Simulation summary

Compound  Symmetry  Case  Method  Remark  Result
Cu5S2Cl3  P3m1  (0001) surface  r²SCAN  -  surface energy 0.04 J m-2
MgGa2SiAs4  I-4, No. 82  -  r2SCAN+rVV10, without spin-orbit coupling, averaged at 300 K, over all directions  -  mean hole effective mass mh* 0.45 mₑ
FeTa2O6  P42/mnm  -  r2SCAN+U  without LO-TO splitting  highest optical phonon frequency at Γ 890 cm⁻¹
GePH  R3m, No. 160  -  HSE06+D3  -  highest Γ-point phonon frequency without LO–TO splitting (HSE06) 2110 cm⁻¹; relative contribution of the most intense peak to the total infrared intensity at the HSE06 level 54 %; band strength A of the most intense infrared absorption with the HSE06 hybrid functional 631 km/mol per formula unit; total IR intensity per unit volume (HSE06) 22.55 km/mol per Å³; strongest IR-active phonon frequency from the HSE06 hybrid functional 578 cm⁻¹
Co2AlGe2  P-4c2, No. 116  -  r2SCAN+rVV10  -  enthalpy of formation -0.09 eV per atom
Na2SnBrCl3  Imm2, No. 44  -  r2SCAN+rVV10  -  net magnetic moment μ 0.00 μB/atom
Sc4Nb4C3N5  R-3m, No. 166  -  r²SCAN  -  V/N 11.2 Å³/atom
Tl2MgNiAl10F36(001) surface  P-1, No. 2  -  r²SCAN  perhaps lowered by a distortion  surface energy 0.81 J m-2
Y2WO6  P2/c  gap: HSE06, wavelength: 193, period: 100, width: 30, height: 150  Meep, on r2SCAN with the gap of HSE06  -  wire-grid polarizer extinction ratio at 193 nm 36.3 dB; 193 nm transmittance as a wire-grid polarizer 27 %
ReTeSe  F-43m  carriers: holes, per-atom: 0.1  r²SCAN  -  r2SCAN superconducting transition temperature at a doping of 0.1 holes per atom 0.3 K; superconducting critical temperature Tc at a hole doping of 0.1 per atom (anisotropic theory, r2SCAN) 0.3 K; electron-phonon coupling strength calculated with r2SCAN at a hole concentration of 0.1 per atom 0.37; r2SCAN ωln for hole doping of 0.1 per atom 10.9 meV
Sc3InS6  R3, No. 146  -  derived from AMSET without the carriers' screening of phonons (r2SCAN's bands fitted to HSE06's, with spin-orbit coupling), and from the phonons' Boltzmann equation (r2SCAN)  -  dimensionless figure of merit at 900 K, optimized over hole concentration, with the phonon thermal conductivity scaled from 300 K 0.43
HfSn2S4(001) surface  Pnma, No. 62  -  r²SCAN  -  ionization potential (IP) 4.64 eV